crystal & system & method & remark & E$_{TS}$ relative to the gas-phase reactant [eV] \\
\hline
NH$_{3}$* → NH$_{2}$* + H* on acac-precovered Rh(211) (1.7 acac/nm²) & 1.78 nm² cell, acac: acetylacetonate & rev-vdW-DF2 & this method missed its lab check on clean surfaces' barriers; any barrier to entering the layer is left out & -0.25 \\
cleavage of SiH$_{2}$I$_{2}$* into SiHI$_{2}$* and H* on CsCl-structured RuSi(110) with Ru/Si termination and 7.2 preadsorbed Cl per nm² & 0.97 nm² cell & optB88-vdW//rev-vdW-DF2 & the same calculation in rev-vdW-DF2 missed its lab check on clean surfaces' barriers; the surface itself rearranges; the layer rearranges into a higher form than its reference, and a lower one may exist; any barrier to entering the layer is left out & 0.28 \\
CH$_{3}$CH(CH$_{2}$)CH$_{3}$ ligand loss, Al(CH$_{3}$CH(CH$_{2}$)CH$_{3}$)2(C5H4Et)(ads) → Al(CH$_{3}$CH(CH$_{2}$)CH$_{3}$)(C5H4Et)(ads) + CH$_{3}$CH(CH$_{2}$)CH$_{3}$(ads), on the Al-terminated Ni$_{2}$Al$_{3}$(10$\bar{1}$1) surface & - & rev-vdW-DF2 & this method missed its lab check; the barrier may be too low, as DFT didn't follow the whole path & -1.57 \\
reaction Al(CH3CH(CH2)CH3)3* → Al(CH3CH(CH2)CH3)2* + CH3CH(CH2)CH3* on Al-terminated θ-CuAl2(001) precovered with 1.6 acac per nm² & 1.83 nm² cell, acac: acetylacetonate & optB88-vdW//rev-vdW-DF2 & the same calculation in rev-vdW-DF2 missed its lab check on clean surfaces' barriers; any barrier to entering the layer is left out; only an estimate, as no saddle converged & -0.86 \\